Simulation summary

According to DFT (PBE), post-perovskite CaPtO3 has a magnetization M of 0.00 μB per atom.
According to r2SCAN meta-GGA, AcCuS2 [P21/c] has a magnetization M of 0.00 μB per atom.
At the DFT (PBE) level, Ti3Rh [Pm-3n] shows a magnetization M of 0.00 μB per atom.
At the r²SCAN+rVV10 level, LiZn2AlTe4 [I-4] shows a magnetization M of 0.00 μB per atom.
At the PBE0 level, LiFeCr2O8 [P-4] shows a magnetization M of 0.00 μB per atom.
According to r2SCAN meta-GGA, PdPb2 [I4/mcm] has a magnetization M of 0.00 μB per atom.
At the r2SCAN meta-GGA level, GdRh2B2C [I4/mmm] shows a magnetization M of 1.16 μB per atom.
According to r2SCAN meta-GGA, SrRu2GeSi [Fdd2] has a magnetization M of 0.00 μB per atom.
At the DFT (PBE) level, CaSiO3 [I4/mcm] shows a magnetization M of 0.00 μB per atom.
According to r2SCAN meta-GGA, Li2BaF4 [Ama2] has a magnetization M of 0.00 μB per atom.
According to r²SCAN+U, CuVF6 [P-1] has a magnetization M of 0.00 μB per atom.
At the r2SCAN meta-GGA level, NaCl-type yttrium arsenide shows a magnetization M of 0.00 μB per atom.
According to r2SCAN meta-GGA, Hf2GeO6 [P-1] has a magnetization M of 0.00 μB per atom.
According to rev-vdW-DF2, TeBr2 [P21/c] has a magnetization M of 0.00 μB per atom.
At the r2SCAN meta-GGA level, Lu3Ir4Ge4 [Immm] shows a magnetization M of 0.00 μB per atom.
At the HSE06 hybrid DFT level, Na3NbSe4 [P-43m] shows a magnetization M of 0.00 μB per atom.
According to HSE06 hybrid DFT, CsSrCrUO6 [F-43m] has a magnetization M of 0.00 μB per atom.
According to r2SCAN meta-GGA, ScNiGa [P63/mmc] has a magnetization M of 0.00 μB per atom.
At the HSE06 hybrid DFT level, SrB2O3F2 [Pmn21] shows a magnetization M of 0.00 μB per atom.
According to r2SCAN meta-GGA, LaCoOs3B4 [P-1] has a magnetization M of 0.00 μB per atom.
At the r2SCAN meta-GGA level, Ba2ZnBi2 [Pmmn] shows a magnetization M of 0.00 μB per atom.
According to DFT (PBE), YBi2O4Br [P4/mmm] has a magnetization M of 0.00 μB per atom.
According to r2SCAN meta-GGA, NiHfS2 [Pnma] has a magnetization M of 0.00 μB per atom.
At the r²SCAN+rVV10 level, SrSnF4 [P4/nmm] shows a magnetization M of 0.00 μB per atom.
According to r²SCAN+rVV10, CsScSe2 [C2/c] has a magnetization M of 0.00 μB per atom.
At the r2SCAN meta-GGA level, MoF3 (molybdenum trifluoride) [I4/mmm] shows a magnetization M of 0.00 μB per atom.
According to r2SCAN meta-GGA, Na2Al2Ti3O9 [P-3m1] has a magnetization M of 0.12 μB per atom.
At the DFT (PBE) level, Ba3PbS [R-3c] shows a magnetization M of 0.00 μB per atom.
At the r²SCAN+rVV10 level, Sc2ZrAs2Se2 [C2/m] shows a magnetization M of 0.00 μB per atom.
According to DFT (PBE), Ba2Ca(BO3)2 [C2/m] has a magnetization M of 0.00 μB per atom.
At the optB86b-vdW level, Zr2AgCd [P4/mmm] shows a magnetization M of 0.00 μB per atom.
According to DFT (PBE), Gd2O3 (gadolinium oxide) [R-3c] has a magnetization M of 0.00 μB per atom.